We ran GW (G0W0 from LDA) on tetragonal PbTiO3 (space group P4mm) (+2.4% biaxial strain in the (001) plane) and found that its calculated band gap is 3.09 eV.
We ran HSE on PbSnTe2 (space group R-3m, rhombohedral) and found that its calculated band gap is 0.74 eV.
When InAl2NAs2 (space group I-4m2, tetragonal) is calculated with GGA-PBEsol, the calculated band gap is 0.00 eV.
When ordered In0.25Al0.75As (space group Amm2, orthorhombic) (at the lattice parameters of GaAl3As4) is calculated with HSE03, the calculated band gap is 1.65 eV.
We ran GW (G0W0 from PBE) on Mg2ZnO3 (space group P-3m1, trigonal) (ε_[0001] = +1%, uniaxial) and found that its calculated band gap is 4.76 eV.
When Al4Se3S (space group P3m1) (on the lattice of Ga4Se3S) is calculated with HSE06@PBE, the calculated band gap is 1.63 eV.
We ran LDA on ordered Hf0.75Ti0.25O2 (space group Immm, orthorhombic) (under biaxial strain of +2.25% in the (001) plane) and found that its calculated band gap is 2.41 eV.
We ran r²SCAN on ScPd4AuZn2 (space group R-3m, rhombohedral) and found that its calculated band gap is 0.00 eV.
We ran LDA on ordered NbS1.5Se0.5 (space group R3m, rhombohedral) and found that its calculated band gap is 0.00 eV.
When ordered Mg0.5Cd0.5F2 (space group Cmmm, orthorhombic) (under biaxial strain of +1.5% in the (010) plane) is calculated with LDA, the calculated band gap is 3.89 eV.
When TaMo3S5Se3 (space group Pm, monoclinic) (ε_[001] = +0.75%, uniaxial) is calculated with PBE+D3(BJ), the calculated band gap is 0.00 eV.
We ran HSEsol on In3BAs3Bi (space group Amm2, orthorhombic) and found that its calculated band gap is 0.00 eV.
We ran HSE06@PBE on NaLiGe2Ta2O10 (space group C2, monoclinic) (8 GPa) and found that its calculated band gap is 5.49 eV.
We ran r²SCAN on cubic PbZrO3 (space group Pm-3m) and found that its calculated band gap is 2.82 eV.
We ran SCAN on In3ScO6 (space group R3, rhombohedral) and found that its calculated band gap is 2.74 eV.
When GeHfO3 (space group Amm2, orthorhombic) is calculated with r²SCAN, the calculated band gap is 2.81 eV.
We ran GGA-PBE on Fe3Co2 (space group C2/m, monoclinic) (under biaxial strain of -1% in the (010) plane) and found that its calculated band gap is 0.00 eV.
When Sc3CuS3Te2 (space group P-62m) is calculated with GGA-PBEsol, the calculated band gap is 0.73 eV.
When In4Al4As7Sb (space group Pm, monoclinic) (under biaxial strain of +0.5% in the (001) plane) is calculated with HSE06@PBE, the calculated band gap is 0.89 eV.
When HfNiGe (space group F-43m, cubic) is calculated with HSE, the calculated band gap is 0.74 eV.
We ran r²SCAN on InGaAlN3 (space group Cc, monoclinic) (ε_[010] = +1.6%, uniaxial) and found that its calculated band gap is 1.94 eV.
We ran HSE06@PBE on ordered CdSe0.5Te0.5 (space group P3m1, trigonal) (+2.25% biaxial strain in (0001), no Poisson relaxation) and found that its calculated band gap is 0.81 eV.
We ran GGA-PBEsol on InGaAlP3 (space group P3m1) (+2% biaxial strain in the (0001) plane, other dimensions held) and found that its calculated band gap is 0.91 eV.
We ran r²SCAN on CdHg5S6 (space group Pm) (-1.5% biaxial strain in the (001) plane) and found that its calculated band gap is 0.00 eV.